First-principles data

r2SCAN gives the neutral Mo vacancy (VMo) in MoPd2 (space group I4/mmm) (supercell of 27 atoms, under palladium-rich conditions) an E_f of 1.42 eV.
SCAN+rVV10 gives the (001) face of bcc tantalum (11.5 Å thin film) an average DOS within approximately ±0.2 eV of the Fermi level of 1.036 states/eV per atom.
r2SCAN gives CsKNa2Te2 (space group P4mm) a lattice constant a of 5.204 Å and a cell parameter along the c axis of 8.447 Å.
vdW-DF-cx gives a Ge-on-Ga substitution (GeGa) (9-fold site) in Mg2Ga (space group P31c) (1-in-18 replacement) (remark: doubtful: the cells may differ in a second way, such as a distortion that only some of them made, so their differences needn't come from the stated change) an average DOS within approximately ±0.4 eV of the Fermi level of 0.318 states/eV per atom.
PBEsol gives Nb substituting for Ti (site 1 of 2) in Ti3Rh2NiGaAl2 (space group Amm2) (11.1% Nb) an average DOS within approximately ±0.4 eV of the Fermi level of 0.590 states/eV per atom.
PET-OMAD-S (machine-learned potential) predicts that Sc2In2Al3N7 (space group R-3m) has a formation energy of -1.03 eV per atom.
MACE-MPA-0+D3(BJ) (machine-learned potential) gives Nb3Al2C (space group P4132) a formation energy of -0.50 eV per atom.
PET-OMat-S (machine-learned potential) gives Sr8TeSe3H8 (space group C2/m) a B_0 of 39 GPa.
HISS gives the (10-10) face of NbCoP (space group P-62m) (15.6 Å thin film) an E_vac − E_F of 3.62 eV.
r2SCAN predicts that a 2D sheet of CoTeI has a calculated occupied-unoccupied gap of 0.000 eV.
rev-vdW-DF2 predicts that H3CdSeBr3 (space group P1) has a V/N of 23.4 Å3/atom.
PET-OMat-S (machine-learned potential) predicts that S substituting for Cl in LiH2OCl (space group Pmma) (1 in 8) has an energy of substitution of 3.11 eV.
r2SCAN predicts that VCrPt2 (space group P4/mmm) (remark: doubtful) has a net spin moment of 0.33 μB per atom.
r2SCAN+SOC gives BaAl2Sn2 (space group P4/nmm) an average DOS within approximately ±0.4 eV of the Fermi level of 0.327 states/eV per atom.
WC+SOC gives a Lu-on-Ir substitution (LuIr) in A15 Nb3Ir (25% Lu doping) an average DOS within approximately ±0.4 eV of the Fermi level of 0.916 states/eV per atom.
LDA gives Te substituting for Se (6-fold site) in Bi8Se3 (space group C2/m) (1 in 9) a calculated occupied-unoccupied gap of 0.000 eV.
vdW-DF predicts that the (001) face of ScZrTe (space group P4/nmm) (7.9 Å thin film) has an average DOS within approximately ±0.2 eV of the Fermi level of 1.491 states/eV per atom.
PBEsol predicts that the neutral O vacancy (VO) (site 1 of 2) in Sr2Ti2O5 (space group P4/mmm) (36 atoms/cell) (remark: doubtful: the cell isn't fully relaxed) has an average DOS within approximately ±0.4 eV of the Fermi level of 0.365 states/eV per atom.
mBEEF predicts that Hg substituting for Al (site 1 of 2) in D022 TiAl3 (space group I4/mmm) (1 in 27) has an average DOS within approximately ±0.4 eV of the Fermi level of 0.475 states/eV per atom.
MGGAC gives Ta4NbW5 (space group P4/mmm) an average DOS within approximately ±0.4 eV of the Fermi level of 0.747 states/eV per atom.
vdW-DF-cx gives a Hf-on-Y substitution (HfY) in NaYPO4F (space group C2/m) (1-in-4 replacement) (remark: doubtful: differences from other cells or methods may come from unequal k-meshes, smearings or other settings) a max. atomic spin moment m_s of 0.751 Bohr magnetons.
r2SCAN gives IrInO4 (space group P21/c) a closest atom–atom distance of 1.932 Å.
r2SCAN predicts that a neutral N interstitial (N_i) in Ti2NbCo2Al3 (space group Pmm2) (32 atoms/cell) (remark: doubtful) has an average DOS within approximately ±0.4 eV of the Fermi level of 0.616 states/eV per atom, a DOS spin polarization near E_F of 19.66 %, a net spin magnetization integrated over the cell of 6.526 Bohr magnetons and a max. atomic spin moment m_s of 1.288 Bohr magnetons.
HSE06 gives HfNb2Mo (space group P4/mmm) an average DOS within approximately ±0.4 eV of the Fermi level of 0.906 states/eV per atom.